First-principles data

crystal, system, method, shortest bond from adsorbate Si to surface Rh [Å]
DMAS on bare Rh(111), "coverage 1.01 per nm², reacted: split into SiC2H6N (on Rh) and 3 × H (on Rh), 3 Si-H bonds opened", vdW-DF2, 2.32